gas-phase reaction Sc(Me-amd)Cp2 → Sc(CH3)Cp2 + CH3NCNCH3, Me-amd: N,N'-dimethylacetamidinate by PBE0-D3(BJ) (remark: a bond opens before this saddle, over an unknown barrier) => abs(ν_imag) at the TS 312 cm-1, transition-state C–C bond length for the bond being broken 2.305 Å, breaking Sc-N bond distance at the TS 3.892 Å, d(Sc–C) at the transition state for the incipient bond 2.302 Å
adsorbed COH on Si/Ti-terminated Ti5Si3(0001) by r2SCAN+rVV10//rev-vdW-DF2 (remark: the same calculation in rev-vdW-DF2 missed its lab check; run without spin, with rev-vdW-DF2's change with spin added; the program warned about an electronic state) => formation energy referenced to gas-phase CH4, H2O and H2 0.99 eV
the reaction Sc(C2H5)I2* → ScI2* + C2H5* on Al/Sc-terminated Al3Sc(111) by r2SCAN+rVV10//rev-vdW-DF2 (remark: the same calculation in rev-vdW-DF2 missed its lab check) => activation barrier relative to the adsorbed reactant 0.60 eV
amorphous SiO2 slab with a surface OH density of 4.1 nm⁻² after a single ligand exchange between Mo(NMe2)4 and O-H* giving O-Mo(NMe2)3* and Me2NH, reaction Mo(NMe2)3* + H2 → MoH(NMe2)2* + HNMe2, 1.45 nm² cell by rev-vdW-DF2//r2SCAN+rVV10 (remark: not checked against measurements; a structure isn't fully relaxed; one patch of a glass that a learned potential made; the adsorbed molecule has a nearly broken bond; the slab has a lower form) => transition-state energy relative to the adsorbed state 1.05 eV
a-In–Ga–Zn–O with cation ratio In:Ga:Zn = 5:1:3, In atom (neighbours O at 2.11, 2.13, 2.15, 2.29, 2.31 and 2.36 Å; nearest metal Ga at 3.02 Å; 2.77 Å from the defect) at interstitial H (charge +1; as a hydroxyl; nearest metals Zn at 2.4 Å, In at 2.7 Å, Ga at 2.8 Å, In at 2.8 Å and Zn at 3.0 Å) by LAK ΔSCF on r2SCAN geometries (remark: not checked against measurements; a learned potential made the glass; without the cell's charged background, about 0.2 eV higher per unit of positive charge) => E_B(In 3d) − ⟨E_B(In 3d, defect-free film)⟩ 0.11 eV
TiO2 in the rutile structure with Y on 2 of the Ti sites and 1 O site left vacant in 8 formula units, lowest arrangement found, (110) film clamped to the lattice of RuO2, space group Cm by r2SCAN+rVV10 (remark: not checked against measurements; the rutile cell is partly reconstructed; for one orientation of the dopants) => average distance from Ti to its bonded neighbors 1.906 Å, shortest Ti bond length 1.769 Å, ECN of Ti 5.1, maximum Ti displacement from the ideal position 0.62 Å, average distance from Y to its bonded neighbors 2.248 Å, shortest Y bond length 2.186 Å
Pd3Si-terminated Fe2P-type Pd2Si(0001) / 7.4 Cl atoms per nm² / Pd3Si2-terminated Fe2P-type Pd2Si(0001) junction, listed from the bottom up, close-packed rows parallel, the two leads aligned by r²SCAN (remark: an idealized interface) => net Bader charge per unit area of the Cl -4.2 e/nm²
gaseous SrH⁻, singlet, anion of: strontium monohydride by ωB97X-D3(BJ) => vibrational zero-point energy 0.060 eV, vibrational wavenumber in the harmonic approximation 973 cm-1
gas-phase reaction Zr(SiMe3)(OMe)3 → Zr(OMe)3 + SiMe3 by a collision-limit estimate on CCSD(T)//PBE0-D3(BJ) (remark: not checked against measurements) => upper bound on log10(k∞/s⁻¹) at 200 °C -8.4, upper bound on log10(k∞/s⁻¹) at 300 °C -3.6, upper bound on log10(k∞/s⁻¹) at 400 °C -0.2
Ru(0001), with a quarter layer of O in hcp hollows (2×2), Cl atom (in Cl4Si2; bonded to Si, and to Ru of the surface; Cl-Si 2.21 Å, Cl-surface Ru 2.53 Å) of reacted Si2Cl6 (split into Cl4Si2 (on O and Ru) and 2 × Cl (on Ru)), coverage 0.99 per nm² by PBEsol ΔSCF on r2SCAN+rVV10 geometries (remark: its lab check passed, but had no case like this; other products may be lower) => Cl 2p3/2 binding energy (referenced to the Fermi level, calibrated to one measured line) 198.91 eV
NH2NH adsorbate on Ir(111) with an existing adlayer of 1.9 C5H4Me per nm², 1.61 nm² cell by RPBE//rev-vdW-DF2 (remark: the same calculation in rev-vdW-DF2 missed its lab check on clean surfaces; the clean surface's cell may differ in width) => adsorption energy difference from the bare surface (positive if weaker) 0.66 eV
AlN (P63mc), Ti on Al's site at the prismatic stacking fault on (11-20), with a shift of 1/2[1-101], charge +1 by PBEsol on r2SCAN geometries (remark: not checked against measurements) => segregation energy at the site closest to the fault plane (negative = bound) -0.080 eV
reaction C2H4* → 2 CH2* on Si-terminated hexagonal MoSi2(10-11) by RPBE//rev-vdW-DF2 (remark: not checked against measurements) => reaction energy E_rxn, non-interacting separate adsorbates -0.14 eV
a-InGaZnO4 model prepared by cooling at 270 K/ps, O atom (bonded to 2 In and 2 Ga; 3.14 Å from the defect) at interstitial H (charge -1; as a hydroxyl; nearest metals In at 2.6 Å, In at 2.7 Å, Ga at 2.8 Å, In at 2.8 Å and In at 3.0 Å) by r²SCAN (remark: not checked against measurements; a learned potential made the glass; metals trap two of the electrons, and in HSE06 such forms are almost never as stable as charge +1; includes a lasting rearrangement of the glass; without the cell's charged background, about 0.2 eV higher per unit of positive charge; with the core hole its sign may differ) => O 1s XPS binding energy shift (initial-state approximation) referenced to the mean of all O sites in the defect-free film 0.69 eV, initial-state contribution to the O 1s binding energy shift, referenced to the same atom with no defect present 0.14 eV
Cu2O(100) with 5.6×10¹⁴ cm⁻² bridging OH (copper native oxide model), reaction Hf(OtBu)4 → Hf(OtBu)3* + OtBu* (with further changes of bonds; Hf(OtBu)4 = tetrakis(tert-butoxo)hafnium), 1.43 nm² cell by r2SCAN+rVV10 (remark: this method missed its lab check on barriers; crowded by its periodic images) => apparent barrier (transition state vs. separated reactants) -0.79 eV
gaseous Mo(NtBu)2H, name: bis(tert-butylimido)hydridomolybdenum by binary-encounter-Bethe (BEB) theory on Hartree-Fock orbitals with an ωB97M-V threshold (remark: not checked against measurements; Hartree-Fock's electronic state may differ from DFT's) => Maxwell-averaged electron ionisation rate coefficient ⟨σv⟩ at T_e = 2 eV 8.5e-16 m³/s, Maxwell-averaged electron ionisation rate coefficient ⟨σv⟩ at T_e = 3 eV 5.9e-15 m³/s, Maxwell-averaged electron ionisation rate coefficient ⟨σv⟩ at T_e = 5 eV 3.7e-14 m³/s, Maxwell-averaged electron ionisation rate coefficient ⟨σv⟩ at T_e = 10 eV 2e-13 m³/s
Pb5 Rh4 (Fmmm), r2SCAN structure, axes a < b < c by r2SCAN+SOC => ρλ along the a axis at constant λ 40.7 ×10⁻¹⁶ Ω m², ρλ along the b axis at constant λ 38.3 ×10⁻¹⁶ Ω m², ρλ along the c axis at constant λ 21.5 ×10⁻¹⁶ Ω m², ρ×λ figure of merit (constant mean free path, from the isotropic average of the conductivity tensor) 30.9 ×10⁻¹⁶ Ω m²
V_O defect in amorphous In-Ga-Zn oxide, In/Ga/Zn = 1/1/2, mean over samples by HSE06 (relaxed in HSE06) + transition-state theory with r2SCAN prefactors (remark: a learned potential made the glass; not checked against measurements) => E_a(D) of the defect (q = +2, 100–400 °C) 1.22 eV
an isolated pair of neutral Kr and Sn atoms, lowest electronic state found, relative to the separate atoms by scalar-relativistic CCSD(T) (remark: not checked against measurements) => interatomic potential at 2.6 Å 0.555 eV, interatomic potential at 2.8 Å 0.212 eV, interatomic potential at 3 Å 0.051 eV, interatomic potential at 3.25 Å -0.028 eV
wurtzite ZnO doped with 50% Mg on the cation sites, (0001) film at +3% biaxial strain, one quasi-random Zn24Mg24O48 cell, uniform polarization reversal through the layered hexagonal structure by r2SCAN+rVV10 => volume per cation at the transition state 21.44 Å³, lattice parameter ratio c/a of the transition-state structure 1.324, calculated electronic band gap (at the transition state) 2.49 eV
the gas-phase dissociative ionization e⁻ + ZnCl2(AsH3) → ZnCl(AsH3)⁺ + Cl + 2 e⁻ by CCSD(T)//ωB97X-D3(BJ) (remark: not checked against measurements) => thermochemical threshold at 0 K 10.75 eV
wurtzite zinc oxide (P63mc), Zn-site Nb (NbZn), charge +3, no free-carrier scattering, 1e20 defects/cm³, 300 K, relaxation-time approximation by r2SCAN + T-matrix and Boltzmann transport (remark: this method missed its lab check on dopants that give free carriers; the defect's scattering is probably a little low; the change in the bonds probably reaches beyond the atoms calculated) => frequency up to which the spectral thermal conductivity integrates to 50% of κ_lat 1.8 THz, MFP below which phonons contribute 50% of the lattice thermal conductivity 80 nm
a-In–Ga–Zn–O with cation ratio In:Ga:Zn = 1:2:1, O atom (neighbours Ga at 1.85 Å (which has 4 O), Ga at 1.86 Å (4 O), Ga at 2.01 Å (6 O)), defect-free, quenched sample 3, 1 eV broadening, energy scale calibrated to ZnO's measured peak by LAK with a full core hole on r2SCAN geometries (remark: not checked against measurements; a learned potential made the glass) => cross section at the 1st of 3 maxima in the O K-edge NEXAFS spectrum 1.26 Mb, oxygen K-edge photoabsorption cross section at peak 2 of 3 0.58 Mb, σ_abs at the 3rd of 3 O K-edge peaks 0.49 Mb
single Li atom on freestanding pristine monolayer 1T-TiS2 by RPBE on r2SCAN+rVV10 geometries (remark: the same calculation in r2SCAN+rVV10 missed its lab check) => binding energy at the most stable site, relative to the free atom (positive = bound) 3.17 eV, saddle-point energy for passing through, measured from the free-atom limit -0.30 eV